First-principles data

Compound & Symmetry & Theory & Calculated electronic band gap of a single layer [eV] & Calculated Eg,dir (monolayer) [eV] \\
\hline
AlSCl & Pca21 & r²SCAN+rVV10 & 5.15 & 5.16 \\